Simulation summary

LC-ωPBE-D3(BJ)/SMD//B3LYP-D4 run on the aqueous cleavage of the Ge-Si bond of GeH2(OH)-SiH3 (a cluster model of SiGe) by HF2⁻, 3 further explicit waters, etchant at 1 mol/L, an alternative to the lowest path found, associative path (remark: this method missed its lab check; ωB97M-V's barriers for Ge and SiGe are far above those from measured etch rates) finished: Gibbs energy barrier at 25 °C (largest rise from the reactants or any minimum reached first) = 162.2 kJ/mol
ωB97M-V/C-PCM//B3LYP-D4 run on the aqueous cleavage of the Ge-Ge bond of Ge(OH)3-GeH3 (a cluster model of germanium) by HF2⁻, 3 further explicit waters, etchant at 1 mol/L, associative path (remark: this method missed its lab check; ωB97M-V's barriers for Ge and SiGe are far above those from measured etch rates) finished: Gibbs energy barrier at 25 °C (largest rise from the reactants or any minimum reached first) = 125.8 kJ/mol, log10 of the Eyring rate per bond in s⁻¹ (25 °C, 1 mol/L of etchant) = -9.2
DLPNO-CCSD(T)/CBS//B3LYP-D4 plus ωB97M-V/SMD solvation run on Ge-H bond cleavage in Ge(SiH3)(OH)2-H (a cluster model of SiGe) by F⁻ in aqueous solution, explicit solvation by 3 further H2O, 1 mol dm⁻³ etchant, associative mechanism as an alternative to the lowest route found (remark: this method missed its lab check; ωB97M-V's barriers for Ge and SiGe are far above those from measured etch rates) finished: Gibbs energy barrier at 25 °C (largest rise from the reactants or any minimum reached first) = 158.8 kJ/mol
PBE0-D3(BJ)/SMD//B3LYP-D4 run on Si–N bond rupture upon H3PO4 attack on the silicon nitride model compound Si(NH2)2(OH)-N(SiH3)2 in aqueous media, 3 additional explicit water molecules, 1 M etchant, associative mechanism (remark: this method missed its lab check; probably overstates the barrier, as another protonated group would leave first; ωB97M-V's Si-N barriers are far below those from measured etch rates) finished: Gibbs energy barrier at 25 °C (largest rise from the reactants or any minimum reached first, even off the path) = 48.4 kJ/mol, log10 of the Eyring rate per bond in s⁻¹ (25 °C, 1 mol/L of etchant) = 4.3